Calculated properties

crystal; system; theory; remark; bond length Cl-W [Å]; height above the adsorbate-free surface's top heavy atom [Å]
bare Ir(111); "Cl atom (in Cl3OW; bonded to W) of reacted WOCl4 (split into Cl3OW (on Ir) and Cl (on Ir)), coverage 0.98 per nm²"; r2SCAN+rVV10; other products may be lower; 2.29; 4.0